Benchmark for cubic SrTiO3 (Pm-3m)

### Static dielectric constant
| source | value | notes |
|---|---|---|
| lab | 300 | perovskite, 298 K |
| DFT-LDA | 602.8 | calculated |
| LDA+U | 117.1 | calculated |